Simulation summary

We ran HSE06 ΔSCF on r2SCAN+rVV10 geometries on a Zr atom (in Cl2Zr; bonded to 2 Cl, and to 2 O of the surface) of the adsorbed product of the step O-H* + O-ZrCl3* → (O)2ZrCl2* + HCl (earlier: ZrCl4 binds at O-H and loses Cl as HCl) on am-SiO2 with a surface OH concentration of 4.1 per nm² (coverage 0.69 per nm²) (remark: its lab check passed, but had no case like this; one small patch, and a learned potential made the glass; the surface is metastable, as it has a lower form; its calibration, in a metal, may not carry over; the product may have lower forms; less sure for a transition metal in a compound) and found that its core-level Zr 3d5/2 binding energy (from the vacuum level of the adsorbate-free surface, calibrated to one measured line) is 188.62 eV.
When a surface Zr atom (bonded to 7 O, and to Cl of the adsorbate; 1.4 Å below the adsorbate-free surface's top heavy atom) beside the adsorbed product of the step HfCl3* → HfCl2* + Cl* (earlier: HfCl4 dissociates at its bond to Cl) on ZrO2(-111) (monoclinic, clean surface) (coverage 0.75 per nm²) is calculated with r2SCAN ΔSCF on r2SCAN+rVV10 geometries (remark: its lab check passed, but had no case like this; its calibration, in a metal, may not carry over; the product may have lower forms; less sure for a transition metal in a compound), the core-level Zr 3d5/2 binding energy (from the vacuum level of the adsorbate-free surface, calibrated to one measured line) is 186.72 eV.
When a Zr atom (bonded to 4 N, and to 3 O of the surface) of intact adsorbed Zr(NEtMe)4 on bare α-Al2O3(0001) (coverage 0.73 per nm²) is calculated with PBEsol ΔSCF on r2SCAN+rVV10 geometries (remark: its lab check passed, but had no case like this; its calibration, in a metal, may not carry over; less sure for a transition metal in a compound), the core-level Zr 3d5/2 binding energy (from the vacuum level of the adsorbate-free surface, calibrated to one measured line) is 186.60 eV.